{"formula": "amorphous SiO2 surface carrying 4.1 × 10¹⁴ OH/cm²", "case": "band of the bend of OH bonded to Si (mixed with the motion of the slab's own bonds; the lower in wavenumber of 2 such; one mode per cell) at the reacting site before the step O-H* + Si2Cl6 → O-Si(SiCl3)Cl2* + HCl (SiCl3 = trichlorosilyl), 1.5 nm² supercell", "xc": "rev-vdW-DF2", "remark": "not checked against measurements; one small patch, and a learned potential made the glass; less sure, as it couples to atoms that were held", "infrared intensity (per cell, field normal to the surface) [km/mol]": 20}